Computed values

surface obtained by adding 6.3 HCl units per nm² to clean Ge(100) with p(2×2) dimer buckling, recoil ejection of GeHCl2 from the surface, one run with GeHCl2 recoiling as a unit at an initial 3.146 eV along the outward normal, bound to the surface by 1 Ge–Ge bond, its Ge starting 1.80 Å below the uppermost atom, 1.28 nm² supercell at 0 K; r²SCAN molecular dynamics; magnetic moment within the GeHCl2's atomic spheres (at 27.19 fs): 0.00 μB; magnetic moment within the GeHCl2's atomic spheres (at 55.79 fs): 0.00 μB; magnetic moment within the GeHCl2's atomic spheres (at 90.99 fs): 0.00 μB; magnetic moment within the GeHCl2's atomic spheres (at 139.39 fs): 0.00 μB; magnetic moment within the GeHCl2's atomic spheres (at 229.59 fs): 0.54 μB